Simulation summary

Calculations on ordered In$_{0.5}$Al$_{0.5}$Sb [P$\bar{4}$m2] (at p = 3 GPa) with M06-SX yield a calculated smallest direct gap of 1.742 eV.
With HSE06 hybrid DFT, we obtain for HP3-SiS$_{2}$ (uniaxially strained by +1% along [100], zero transverse strain) a calculated smallest direct gap of 4.397 eV.
Calculations on CaMgSi2N4 [I-4] with r2SCAN meta-GGA yield a calculated smallest direct gap of 4.546 eV.
Calculations on KAgTe [P$\bar{6}$m2] with HSE06 hybrid DFT yield a calculated smallest direct gap of 1.345 eV.
With GW (G₀W₀@r2SCAN), we obtain for Be$_{2}$Cd$_{2}$ZnHgS$_{6}$ [Cm] (+2.25% shear deformation between [100] and [010]) a calculated smallest direct gap of 2.507 eV.
Calculations on InGaBP$_{3}$ [P3m1] with WC yield a calculated smallest direct gap of 0.207 eV.
Calculations on orthorhombic KNbO$_{3}$ (biaxially strained by +2.4% in the (001) plane) with DD-RSH-CAM yield a calculated smallest direct gap of 5.305 eV.
With r2SCAN meta-GGA, we obtain for Ga$_{2}$Sc$_{2}$AlN$_{5}$ [R3m] (at p = 9 GPa) a calculated smallest direct gap of 1.785 eV.
With HSE06 hybrid DFT, we obtain for Ba$_{2}$MgAl$_{2}$As$_{4}$ [C2/m] a calculated smallest direct gap of 1.176 eV.
Calculations on MgCdPb$_{2}$P$_{4}$ [I$\bar{4}$] with HISS yield a calculated smallest direct gap of 0.926 eV.
With HSE06 hybrid DFT, we obtain for SrSn2Te3 [P-3m1] (on the lattice of CaSn2Te3) a calculated smallest direct gap of 0.962 eV.
With HSE06 hybrid DFT, we obtain for CaAg$_{2}$TiS$_{4}$ [I$\bar{4}$] a calculated smallest direct gap of 2.786 eV.